Calculated properties

Calculations on non-crystalline (Al2O3)0.409(Lu2O3)0.165(HfO2)0.283(SiO2)0.142 with r²SCAN+rVV10 (remark: a learned potential made the glass) yield a density of 5.795 g/cm³, a Young's modulus of 130 GPa, a mean coordination of the cations of 5.17, a mean bond length of 1.974 Å and a formation energy of -3.41 eV/atom.
Calculations on non-crystalline (HfO2)0.749(TiO2)0.182(Al2O3)0.07 with r2SCAN meta-GGA (remark: a learned potential made the glass) yield a static dielectric constant of 19.7.
Calculations on non-crystalline Ge21Te62Se17 with r²SCAN with HSE06's shift (remark: a learned potential made the glass; this method failed a lab check: Tauc gap, between like materials) yield a computed Tauc gap of 0.690 eV.
Calculations on amorphous Sb49In19Te32 with r²SCAN with HSE06's shift (remark: a learned potential made the glass; this method failed a lab check: Tauc gap, between like materials) yield a computed Tauc gap of 0.197 eV.
Calculations on non-crystalline (Ta2O5)0.77(TiO2)0.23 with r²SCAN with HSE06's shift (remark: a learned potential made the glass) yield a computed Tauc gap of 4.32 eV and a refractive index at 633 nm of 2.170.
With HSE06 hybrid DFT, we obtain for amorphous Ge18As13Te56.6Se12.4 (remark: a learned potential made the glass) a computed gap without tail states of 1.39 eV.
With r²SCAN with HSE06's shift, we obtain for non-crystalline (ZrO2)0.494(La2O3)0.124(SiO2)0.225(HfO2)0.157 (remark: a learned potential made the glass) a computed Tauc gap of 5.29 eV and a refractive index at 633 nm of 2.023.
With r²SCAN with HSE06's shift, we obtain for amorphous As34Te66 (remark: a learned potential made the glass; this method failed a lab check: Tauc gap, between like materials) a computed Tauc gap of 0.668 eV.
With r2SCAN meta-GGA, we obtain for non-crystalline (Ta2O5)0.471(SiO2)0.412(HfO2)0.118 (remark: a learned potential made the glass) a static dielectric constant of 11.6.
With r²SCAN with HSE06's shift, we obtain for non-crystalline Ge30Sb11S59 (remark: a learned potential made the glass) a refractive index at 1550 nm of 2.546.
Calculations on amorphous Si66Al17B17 oxynitride with 32% N with r2SCAN meta-GGA (remark: a learned potential made the glass) yield a static dielectric constant of 5.40.
Calculations on amorphous Co67Y19Zr14 with r2SCAN meta-GGA (remark: a learned potential made the glass) yield a density of 7.125 g/cm³, a mean bond length of 2.808 Å and a formation energy of -0.0181 eV/atom.
Calculations on non-crystalline In14As25Sb10Se51 with r2SCAN meta-GGA (remark: a learned potential made the glass) yield a static dielectric constant of 18.7.
Calculations on amorphous B53Al31Si16 oxynitride with 32% N with r²SCAN+rVV10 (remark: a learned potential made the glass) yield a density of 2.434 g/cm³, a Young's modulus of 104 GPa, a mean coordination of the cations of 3.51, a mean bond length of 1.609 Å and a formation energy of -2.18 eV/atom.
With r2SCAN meta-GGA, we obtain for non-crystalline (Ta2O5)0.426(Ga2O3)0.213(ZnO)0.361 (remark: a learned potential made the glass) a static dielectric constant of 16.6.
Calculations on non-crystalline Si19B38C43 (at.%, ρ = 2.527 g/cm³) with r²SCAN+rVV10 (remark: a learned potential made the glass) yield a Young's modulus of 288 GPa, a mean bond length of 1.742 Å, a formation energy of 0.168 eV/atom and a pressure of -6.2 GPa.